First-principles data

## non-crystalline InGaZnO4, O atom (of a hydroxyl; neighbours Ga at 1.91 Å (which has 4 O), In at 2.21 Å (6 O); H at 0.974 Å; 0.97 Å from the defect) at interstitial H (charge -1; as a hydroxyl; nearest metals Ga at 2.5 Å, Ga at 2.7 Å, In at 2.7 Å, Zn at 2.7 Å and Ga at 2.8 Å)
r2SCAN results
remark: such values missed their lab check; a learned potential made the glass; it may ionize in a larger cell; metals trap two of the electrons, and in HSE06 such forms are almost never as stable as charge +1; includes a lasting rearrangement of the glass; the sign means little, as η is near 1
quadrupole coupling C_Q of ¹⁷O: -6.06 MHz
field-gradient asymmetry η: 0.94

## amorphous In-Ga-Zn oxide (In:Ga:Zn = 2:1:1), O atom (bonded to 3 In and 1 Zn; to 2 In, 1 Ga and 1 Zn without the defect; 2.66 Å from the defect) at interstitial H (charge -1; as H on metal; nearest metals In at 1.8 Å, Zn at 1.9 Å, Zn at 1.9 Å, Zn at 2.3 Å and Ga at 3.2 Å)
HSE06 on r2SCAN geometries results
remark: such values missed their lab check; a learned potential made the glass; usually not the lowest form at this charge; the sign means little, as η is near 1
quadrupole coupling C_Q of ¹⁷O: -3.79 MHz

## amorphous In-Zn-O with In:Zn = 2:1, O atom (bonded to 2 In and 1 Zn at 1.99 to 2.05 Å), defect-free quenched configuration #1
HSE06 on r2SCAN geometries results
remark: such values missed their lab check; a learned potential made the glass
quadrupole coupling C_Q of ¹⁷O: 4.94 MHz

## amorphous In-Ga-O with In:Ga = 2:1, O atom (of a hydroxyl; neighbours Ga at 1.91 Å (which has 5 O), Ga at 2.08 Å (5 O), In at 2.52 Å (6 O); H at 0.978 Å; 0.98 Å from the defect) at interstitial H (charge +1; as a hydroxyl; nearest metals Ga at 2.4 Å, In at 2.4 Å, Ga at 2.6 Å, Ga at 2.6 Å and In at 2.8 Å)
LAK on r2SCAN geometries results
remark: such values missed their lab check; a learned potential made the glass; includes a lasting rearrangement of the glass; the sign means little, as η is near 1
quadrupole coupling C_Q of ¹⁷O: -5.05 MHz
field-gradient asymmetry η: 0.79

## amorphous InGaZnO_x (In/Ga/Zn molar ratio 1/2/1), O atom (bonded to 4 In; 3.19 Å from the defect) at an O vacancy holding one H (charge +1; as H on metal; the missing O was bonded to 1 In, 2 Ga and 1 Zn; nearest metals Ga at 1.8 Å, In at 2.0 Å, Ga at 2.5 Å, Zn at 2.6 Å and Ga at 3.7 Å)
HSE06 on r2SCAN geometries results
remark: such values missed their lab check; a learned potential made the glass
quadrupole coupling C_Q of ¹⁷O: 1.81 MHz

## amorphous InGaZnO_x (In/Ga/Zn molar ratio 4/2/3), O atom (bonded to 3 In; to 4 In without the defect; 2.99 Å from the defect) at an O vacancy (charge +2; the missing O was bonded to 2 In, 1 Ga and 1 Zn; nearest metals Ga at 2.1 Å, In at 2.4 Å, In at 2.5 Å, Zn at 2.7 Å and In at 3.0 Å)
HSE06 on r2SCAN geometries results
remark: such values missed their lab check; a learned potential made the glass
quadrupole coupling C_Q of ¹⁷O: -3.68 MHz

## amorphous InGaZnO_x (In/Ga/Zn molar ratio 5/1/6), O atom (bonded to 4 Zn; 2.75 Å from the defect) at interstitial H (charge -1; as H on metal; nearest metals Zn at 1.7 Å, Zn at 1.8 Å, Zn at 2.7 Å, Zn at 3.1 Å and Zn at 3.2 Å)
HSE06 on r2SCAN geometries results
remark: such values missed their lab check; a learned potential made the glass; usually not the lowest form at this charge
quadrupole coupling C_Q of ¹⁷O: 1.27 MHz

## amorphous InGaZnO_x (In/Ga/Zn molar ratio 4/1/1), O atom (bonded to 1 In, 1 Ga and 2 Zn; 2.82 Å from the defect) at an O vacancy holding one H (charge -1; as H on metal; the missing O was bonded to 2 In, 1 Ga and 1 Zn; nearest metals Zn at 1.8 Å, In at 1.8 Å, Zn at 2.5 Å, In at 2.7 Å and In at 3.5 Å)
LAK on r2SCAN geometries results
remark: such values missed their lab check; a learned potential made the glass; it may ionize in a larger cell; metals trap two of the electrons, and in HSE06 such forms are almost never as stable as charge +1
quadrupole coupling C_Q of ¹⁷O: 3.38 MHz